Calculated properties

crystal  symmetry  case  theory  remark  result  lab value
orthorhombic calcium lanthanum copper silicide CaLa<sub>2</sub>Cu<sub>4</sub>Si<sub>4</sub>  Immm  neutral La-on-Cu antisite (4-fold site), cell size N<sub>atoms</sub> = 33  LDA  -  near-Fermi-level density of states (DOS, window half-width ≈ 0.4 eV) 0.480 states/eV per atom  -
tetragonal tungsten titanium oxide WTiO<sub>4</sub>  I-4m2  -  TM  doubtful: a reported test of magnetic order or of stability may not show what is said of it  near-Fermi-level density of states (DOS, window half-width ≈ 0.4 eV) 0.305 states/eV per atom  -
trigonal Sr<sub>6</sub>PdZn intermetallic  P-31c  Co replacing Pd, 1 in every 4 substituted  HSE06  -  near-Fermi-level density of states (DOS, window half-width ≈ 0.4 eV) 0.750 states/eV per atom  -
FePd4Ni7  P2/m  -  r²SCAN  -  near-Fermi-level density of states (DOS, window half-width ≈ 0.4 eV) 0.975 states/eV per atom; spin polarization near E<sub>F</sub> -71.89 %; maximum local spin moment 3.389 Bohr magnetons; mixing energy relative to Fe<sub>5</sub>Ni<sub>7</sub> and Pd<sub>5</sub>Ni<sub>7</sub> in the Cmmm structure -29.12 meV/atom  -
Ni2VS4  Imma  -  v2-sregTM  -  near-Fermi-level density of states (DOS, window half-width ≈ 0.4 eV) 0.483 states/eV per atom; spin polarization near E<sub>F</sub> 30.52 %; maximum local spin moment 1.171 Bohr magnetons  -
tetragonal Nb<sub>2</sub>WCo<sub>9</sub> intermetallic  P4/mmm  -  HSE06  -  near-Fermi-level density of states (DOS, window half-width ≈ 0.4 eV) 0.491 states/eV per atom  -
V4MoRh5  P4/mmm  Nb substituting for V (site 2 of 2), 12.5% Nb  PBEsol  -  near-Fermi-level density of states (DOS, window half-width ≈ 0.4 eV) 0.992 states/eV per atom  -
monoclinic Sc<sub>3</sub>HfAl<sub>8</sub> intermetallic  Cm  neutral Al monovacancy (site 2 of 4), cell size N<sub>atoms</sub> = 36  r²SCAN  -  near-Fermi-level density of states (DOS, window half-width ≈ 0.4 eV) 0.541 states/eV per atom  -
tetragonal CaCo<sub>2</sub>GeSi  I4mm  neutral Ca monovacancy, cell size N<sub>atoms</sub> = 25  PBEsol  -  near-Fermi-level density of states (DOS, window half-width ≈ 0.4 eV) 0.540 states/eV per atom  -
tetragonal Ca<sub>2</sub>Ni<sub>3</sub>CuGa<sub>4</sub> intermetallic  P-4m2  neutral Ni monovacancy (4-fold site), cell size N<sub>atoms</sub> = 30  HSE06  -  near-Fermi-level density of states (DOS, window half-width ≈ 0.4 eV) 0.414 states/eV per atom  -
tetragonal WPt<sub>6</sub>Ni intermetallic  P4/mmm  neutral B interstitial, cell size N<sub>atoms</sub> = 32  PBEsol  -  near-Fermi-level density of states (DOS, window half-width ≈ 0.4 eV) 0.916 states/eV per atom; spin polarization near E<sub>F</sub> -13.40 %; total magnetic moment per cell 2.386 Bohr magnetons; maximum local spin moment 0.567 Bohr magnetons  -
B2 CuPd  -  Hf replacing Cu, x_Hf = 25%  PBEsol  doubtful: the average over energy may be far from the value at the Fermi level itself, and can even change the other way  near-Fermi-level density of states (DOS, window half-width ≈ 0.4 eV) 0.384 states/eV per atom  -
monoclinic AuSn<sub>3</sub> intermetallic  C2  -  GAM  -  near-Fermi-level density of states (DOS, window half-width ≈ 0.4 eV) 0.444 states/eV per atom  -
orthorhombic Ge<sub>3</sub>SiSn<sub>6</sub>  Imm2  -  AM05  -  near-Fermi-level density of states (DOS, window half-width ≈ 0.4 eV) 0.100 states/eV per atom  -
orthorhombic SrMgCu<sub>10</sub> intermetallic  Pmmm  neutral Cu self-interstitial, cell size N<sub>atoms</sub> = 24  r²SCAN+SOC  -  near-Fermi-level density of states (DOS, window half-width ≈ 0.4 eV) 0.324 states/eV per atom  -
cubic Ti<sub>2</sub>CrIr intermetallic  Fm-3m  -  rVV10  -  near-Fermi-level density of states (DOS, window half-width ≈ 0.4 eV) 0.912 states/eV per atom; spin polarization near E<sub>F</sub> -38.09 %; maximum local spin moment 0.836 Bohr magnetons  -
Ti2Pt9Ge  P4/mmm  -  SCAN  doubtful: the average over energy may be far from the value at the Fermi level itself, and can even change the other way  near-Fermi-level density of states (DOS, window half-width ≈ 0.4 eV) 0.561 states/eV per atom  -
rhombohedral C<sub>8</sub>Si<sub>7</sub>Ta  R3m  N replacing C (site 7 of 8), x_N = 12.5%  r²SCAN  -  near-Fermi-level density of states (DOS, window half-width ≈ 0.4 eV) 0.106 states/eV per atom  -
hexagonal vanadium silver gallium carbide V<sub>4</sub>AgGaC<sub>2</sub>  P-6m2  B replacing C, 1 in every 8 substituted  PBEsol  -  near-Fermi-level density of states (DOS, window half-width ≈ 0.4 eV) 0.566 states/eV per atom  -
Ag5Al  P4/mmm  neutral Ag-on-Al antisite, 24-atom cell  HSE06  -  near-Fermi-level density of states (DOS, window half-width ≈ 0.4 eV) 0.255 states/eV per atom  -
tetragonal CCrFe<sub>2</sub>Sn  P4/mmm  neutral Cr-on-Sn antisite, cell size N<sub>atoms</sub> = 30  HISS  -  near-Fermi-level density of states (DOS, window half-width ≈ 0.4 eV) 0.268 states/eV per atom; spin polarization near E<sub>F</sub> -9.01 %; total magnetic moment per cell 54.38 Bohr magnetons; maximum local spin moment 3.087 Bohr magnetons  -
hexagonal As<sub>2</sub>Sc<sub>3</sub>Te  P6<sub>3</sub>/mmc  Br replacing Te, 1 in every 8 substituted  r²SCAN+SOC  -  near-Fermi-level density of states (DOS, window half-width ≈ 0.4 eV) 0.319 states/eV per atom  -
trigonal platinum palladium fluoride Pt<sub>2</sub>PdF<sub>9</sub>  P321  neutral Pt self-interstitial, cell size N<sub>atoms</sub> = 36  SG4  doubtful: a missing or small moment may come from starting with too little spin, or none  near-Fermi-level density of states (DOS, window half-width ≈ 0.4 eV) 0.391 states/eV per atom  -
monoclinic Hf<sub>3</sub>Cr<sub>2</sub>Mn<sub>7</sub> intermetallic  C2/m  neutral Mn-on-Hf antisite (20-fold site), cell size N<sub>atoms</sub> = 36  r²SCAN  doubtful  near-Fermi-level density of states (DOS, window half-width ≈ 0.4 eV) 0.767 states/eV per atom; spin polarization near E<sub>F</sub> -21.61 %  -
triclinic BaMg<sub>9</sub>Al<sub>3</sub> intermetallic  P-1  neutral Al monovacancy (next to 10 Mg), cell size N<sub>atoms</sub> = 26  r²SCAN  -  near-Fermi-level density of states (DOS, window half-width ≈ 0.4 eV) 0.382 states/eV per atom  -
Ga2AlN2As  P3m1  Zn substituting for Al (3-fold site), 1 in 6  r²SCAN  -  near-Fermi-level density of states (DOS, window half-width ≈ 0.4 eV) 0.073 states/eV per atom  -
rhombohedral O<sub>3</sub>V<sub>2</sub>  -  -  LDA  -  near-Fermi-level density of states (DOS, window half-width ≈ 0.4 eV) 0.826 states/eV per atom; spin polarization near E<sub>F</sub> 48.42 %; maximum local spin moment 1.285 Bohr magnetons  ordered moment 1.2 μB (for V)
LaCoAl  P21/c  -  PBEsol  -  near-Fermi-level density of states (DOS, window half-width ≈ 0.4 eV) 0.691 states/eV per atom  -
hexagonal zirconium niobium nitride ZrNb<sub>5</sub>N<sub>6</sub>  P-6m2  C replacing N (site 1 of 3), 1 in every 24 substituted  GAM  -  near-Fermi-level density of states (DOS, window half-width ≈ 0.4 eV) 0.268 states/eV per atom  -
Nb5C4N  R-3m  neutral C vacancy (site 2 of 2), 40-atom cell  HSE06  -  near-Fermi-level density of states (DOS, window half-width ≈ 0.4 eV) 0.311 states/eV per atom  -
Hf2NbCr2N5  R3m  C substituting for N (next to 3 Hf and 3 Nb), 1 in 20  PBEsol  -  near-Fermi-level density of states (DOS, window half-width ≈ 0.4 eV) 0.401 states/eV per atom; spin polarization near E<sub>F</sub> 14.02 %; total magnetic moment per cell 18.2 Bohr magnetons; maximum local spin moment 2.139 Bohr magnetons  -
Sc2IrPd3Si4  P-4m2  neutral Si-on-Pd antisite (5-fold site), 40-atom cell  PBEsol  -  near-Fermi-level density of states (DOS, window half-width ≈ 0.4 eV) 0.395 states/eV per atom  -